Simulation summary

DFT (PBE) run on CuPt-ordered Ga2PAs in R3m, neutral As-on-P antisite, 28-atom cell, from the pure elements finished: defect formation energy = 0.13 eV
HSE03 run on rhombohedral Al4P3As in R3m, substitutional Sb on the As site (SbAs), substituted fraction x = 1/4 finished: computed largest energy gap near the Fermi level = 1.342 eV, computed energy of the lowest unoccupied state relative to the highest occupied state = 1.342 eV
DFT (PBE) run on PtSeTe in P-3m1, (11-20) surface, 7.8 Å film finished: WF = 4.94 eV
DFT (PBE) run on trigonal Si2CGe in P3m1, (11-20)-oriented surface, d_slab = 5.2 Å finished: density of electronic states g(E) within roughly 0.2 eV on either side of the Fermi level = 0.469 states/eV per atom
DFT (PBEsol) run on monoclinic Si3GeO8 in C2/m finished: lattice constant a = 8.472 Å, lattice constant b = 5.460 Å, c lattice constant = 4.248 Å, calculated density = 4.815 g/cm³, mean NN distance = 1.775 Å, conventional-cell β = 90.45 °
SevenNet-0+D3(BJ) (machine-learned potential) run on trigonal K2GeF6 (potassium fluorogermanate) in P-3, neutral K vacancy (VK), 27-atom supercell, elemental reference states finished: defect formation energy = 5.91 eV
r2SCAN+D3(BJ) run on CdI2-type tin(IV) selenide finished: computed VBM–CBM gap = 0.92 eV; vs measured: band gap 1.02 eV
DFT (PBEsol) run on orthorhombic MoTiSi2 in Pmn2_1, (100)-oriented surface, d_slab = 7.9 Å finished: WF = 4.36 eV
r2SCAN+D3(BJ) run on tetragonal SnF4 (tin tetrafluoride) in I4/mmm, isolated sheet, number of layers: 1 finished: electron affinity (EA) = 6.09 eV
DFT (LDA) run on CaMg, (11-20) film, about 7 Å thick ({110} on the underlying cubic axes) finished: density of electronic states g(E) within roughly 0.2 eV on either side of the Fermi level = 1.012 states/eV per atom
r2SCAN+D3(BJ) run on monoclinic In2TeSe in Cm, isolated sheet, 2L finished: effective mass of electrons = 0.16 m_e
PBE+D3(BJ) run on triclinic TaYBr7Cl in P1 finished: mixing energy relative to YTaCl8 and YTaBr8 in the P2 structure = 0.409 meV atom⁻¹
HSE06@PBE run on rhombohedral Sb2SSeTe in R3m, isolated sheet, number of layers: 1 (remark: doubtful) finished: electron affinity (EA) = 4.22 eV
DFT (PBE) run on Hf4CN in Cmmm, (100) surface, 11.4 Å film finished: WF = 3.58 eV
DFT (LDA) run on monoclinic CoIrGeSi in P2_1 (remark: doubtful: it includes the strain energy of another functional's geometry) finished: formation energy = -0.38 eV atom⁻¹
RPBE run on monoclinic Ge2Sn3 in C2/m, substitutional Bi on the Ge site (BiGe) (site 1 of 2), substituted fraction x = 1/12 (remark: doubtful: it includes the strain energy of another functional's geometry) finished: substitutional energy = 0.06 eV
DFT (PBEsol) run on MgZnSnGeO6 in R3 finished: atomic volume = 10.6 Å^3/atom
DFT (r2SCAN) run on epsilon-FeSi-type nickel monosilicide, substitutional Al on the Ni site (AlNi), 25% Al-doped finished: density of electronic states g(E) within roughly 0.4 eV on either side of the Fermi level = 0.370 states/eV per atom
PET-OMAD-S+D3(BJ) (machine-learned potential) run on trigonal AgScP2S6 in P-31c, isolated sheet, 2L finished: energy of cleavage = 0.53 J/m^2
DFT (PBEsol) run on orthorhombic CoP (cobalt monophosphide) in Pnma, (100)-oriented surface, d_slab = 10.0 Å finished: WF = 5.19 eV
SevenNet-0 (machine-learned potential) run on Al4BAs5 in Imm2 finished: atomic volume = 21.4 Å^3/atom
DFT (r2SCAN) run on rhombohedral NbTa2N3 in R32 finished: formation energy = -1.36 eV atom⁻¹
PBE+D3 run on trigonal Al3Ga5As8 in P3m1, substitutional Ge on the Ga site (GeGa) (site 5 of 5), substituted fraction x = 1/15 finished: computed energy of the lowest unoccupied state relative to the highest occupied state = 0.000 eV
DFT (LDA) run on tetragonal Au2Ti in I4/mmm, (110)-oriented surface, d_slab = 12.1 Å finished: density of electronic states g(E) within roughly 0.2 eV on either side of the Fermi level = 0.780 states/eV per atom, maximum atom-resolved spin moment = 0.001 μB
B3LYP run on Zn3CdTe4 in P-43m finished: computed VBM–CBM gap = 2.10 eV
DFT (PBE) run on W (tungsten), slab model of the (110) surface, around 11 Å in thickness finished: lattice constant a = 3.183 Å, lattice constant b = 4.501 Å, mean NN distance = 2.705 Å, thickness d from the bottommost to the topmost atom = 8.860 Å
DFT (PBE) run on Sc2YN3 in I4/mmm, (110) surface, 6.9 Å film finished: electron affinity (EA) = 2.81 eV
PBE+D3 run on rhombohedral GaIn4P3As2 in R3m, (11-20)-oriented surface, d_slab = 8.3 Å finished: computed E_g (direct) = 1.190 eV
AM05 run on O3-type NaCrS2 in R-3m finished: computed largest energy gap near the Fermi level = 0.935 eV, computed energy of the lowest unoccupied state relative to the highest occupied state = 0.935 eV
revPBE run on TiMo in Cmmm finished: formation energy = -0.07 eV atom⁻¹
DFT (PBE) run on orthorhombic SiGe in Imm2, (010)-oriented surface, hydrogen-terminated film, 19.4 Å thick finished: electron affinity (EA) = 3.88 eV
DFT (PBE) run on orthorhombic Pt3Pd2La in Cmmm finished: computed VBM–CBM gap = 0.00 eV